Simulation summary

| formula | symmetry | functional | magnetic moment [μB per atom] |
|---|---|---|---|
| hexagonal CuSb | P6₃/mmc, No. 194 | rev-vdW-DF2 | 0.00 |
| monoclinic SbTeSe₄ | P2/m, No. 10 | vdW-DF-cx | 0.00 |
| C49 hafnium disilicide | - | DFT (r2SCAN) | 0.00 |
| PtSnSe | P213 | DFT (r2SCAN) | 0.00 |
| Cr3Si-type V₃As | - | DFT (r2SCAN) | 0.00 |
| NiRh2Se4 | C2/m | r2SCAN+rVV10 | 0.00 |
| triclinic La₂B₄O₉ | P1̄, No. 2 | hybrid DFT (HSE06) | 0.00 |
| tetragonal AgCu₂AsTe₄ | I4̄2m, No. 121 | DFT (r2SCAN) | 0.00 |
| orthorhombic VFe₂AlB₄ | Pmmm, No. 47 | DFT (r2SCAN) | 0.00 |
| orthorhombic Pd₄GaSn | Pmn2₁, No. 31 | DFT (r2SCAN) | 0.00 |
| orthorhombic Li₂(OH)I | Pnma, No. 62 | HSE06+D3 | 0.00 |
| monoclinic Sr₄GeN₄ | C2/c, No. 15 | DFT (r2SCAN) | 0.00 |
| orthorhombic GdZn₂ | Imma, No. 74 | DFT (r2SCAN) | 2.59 |
| rhombohedral ordered ScSe₀.₇₅S₀.₂₅ | R3̄m, No. 166 | r2SCAN+rVV10 | 0.00 |
| orthorhombic Mg₂ZnTe₃ | Cmc2₁, No. 36 | hybrid DFT (HSE06) | 0.00 |
| orthorhombic BiClF₂ | Cmcm, No. 63 | r2SCAN+rVV10 | 0.00 |